DFT results

We ran DFT (PBE) on ilmenite-type manganese metagermanate (+1% [0001] uniaxial strain) and found that its net moment is 0.00 μB/atom.
We ran DFT (PBEsol) on alpha-trigermanium tetranitride and found that its volume is 12.5 Å³/atom.
We ran optB88-vdW on trigonal MoSe2Te2W in P3m1 and found that its volume is 24.4 Å³/atom.
We ran PET-OMAD-S (machine-learned potential) on hexagonal N2SSn2 in P6_3/mmc (remark: without LO-TO splitting) and found that its top optical phonon is 568 cm-1.
We ran SevenNet-l3i5 (machine-learned potential) on hexagonal Zr5AgSn3 intermetallic in P6_3/mcm and found that its lowest optical phonon at the zone centre (negative if imaginary) is 24.92 cm⁻¹.
When cubic nickel mercury carbide Ni3HgC in Pm-3m is calculated with DFT-LDA, the volume is 10.9 Å³/atom.
When HfZrO4 in R-3m is calculated with DFT (PBEsol), the theoretical smallest direct gap is 3.694 eV.
When a nanosheet of germanium(II) selenide (in-plane uniaxial ε = +1.6%, ⊥ shortest lattice translation, other dimensions kept constant) is calculated with HSE06@PBE, the theoretical band gap is 2.89 eV.